Computed values

compound, system, theory, remark, result
Si dangling bond (back-bonded to two Ge and one Si) near the HfO2/SiO2/Si0.75Ge0.25(001) interface with Si0.75Ge0.25 strained to Si, "0.6 Å into the Si0.75Ge0.25 from interface 4, the lower (001) face of Si0.75Ge0.25 against SiO2, total charge 0, reaction: Si-F + H2O → Si-OH + HF", HISS + transition-state theory with a kT/h prefactor, one path at one site in one model; not checked against measurements, log10 of the zero-point-corrected forward rate per second (at 125 °C) -8.2; log10 of the zero-point-corrected forward rate per second (at 400 °C) 0.7; log10 of the zero-point-corrected reverse rate per second (at 125 °C) -4.3; log10 of the zero-point-corrected reverse rate per second (at 400 °C) 3.0
polar orthorhombic (Pca21) HfO2 with Ba on 3.12% of the cation sites and compensating vacancies on 1.56% of the O sites, "(111) film at +1% biaxial strain, one quasi-random Hf31BaO63 cell, uniform polarization reversal through the tetragonal structure", GGA-PBEsol, not checked against measurements; the tetragonal structure is distorted, "switching barrier 69.4 meV per formula unit; energy of the reversed state relative to the start, with the dopants left in place 39.8 meV per formula unit; spontaneous polarization (half the charge switched along c) 47.0 μC/cm²"